Formula	Space group	Functional	Formation energy [eV per atom]	measured
calcium oxide	-	r2SCAN meta-GGA	-3.25	formation enthalpy -634.9 kJ/mol (cubic, 298 K)
TiMo	No. 74	r2SCAN+SOC	-0.12	-